Computed values

formula	space group	case	functional	remark	result
double perovskite strontium aluminum tantalate	Fm-3m	+2.4% strain along [001], no Poisson relaxation	PBEsol	-	lowest Γ-point phonon frequency excluding acoustic modes (imaginary reported as negative) -63.05 cm^-1
Hf2TaNbGe2	Immm	-	PBEsol	-	lowest Γ-point phonon frequency excluding acoustic modes (imaginary reported as negative) 90.71 cm^-1
VNi5	P-62m	-	PBEsol	-	elastic stiffness coefficient c33 432.1 GPa; elastic stiffness coefficient c44 74.29 GPa; VRH Poisson's ratio 0.332; longitudinal wave speed cL in a polycrystal 6.341 km/s; transverse wave speed cT in a polycrystalline solid 3.178 km/s; Debye temperature ΘD from the average sound velocity 482.9 K
ZnCu4S4Te	I-4	-	MACE-MPA-0 (machine-learned potential)	-	compression modulus 69 GPa
MgBeSe2	Cm	-	PBEsol	without LO-TO splitting	highest Γ-point phonon frequency 506 cm^-1
AlGa3P3As	Pm	-	PET-OMAD-S (machine-learned potential)	without LO-TO splitting	highest Γ-point phonon frequency 425 cm^-1
Ga4PAsSb2	P3m1	-	HSE06	-	V/N 25.1 Å3/atom
RaCd2As2	P-3m1	-	HISS	-	theoretical Eg 0.94 eV